DFT results

Crystal, Symmetry, Theory, Result
VRuAg2, P4/nmm, MS-B86bl, DOS within ~0.4 eV of EF 0.520 states/eV per atom
monoclinic MnO8V3Zn2, "C2/m, no. 12", GGA-PBEsol, DOS within ~0.4 eV of EF 0.605 states/eV per atom; spin polarization near EF -2.08 %; maximum site-projected spin moment 3.290 μB